We ran PBEsol on As1 Ga6 P2 Sb3 (P3m1) (constrained to the Al₆P₂AsSb₃ lattice) and found that its shear modulus (Hill average) is 36.00 GPa, its Young's modulus (Hill average) is 89.10 GPa, its elastic constant C11 is 108.1 GPa, its elastic constant C12 is 34.19 GPa, its elastic constant C13 is 23.49 GPa and its elastic constant C33 is 131.1 GPa.
When Ga2S2Te (I41md) is calculated with DD-PBE0, the computed smallest direct gap is 3.232 eV.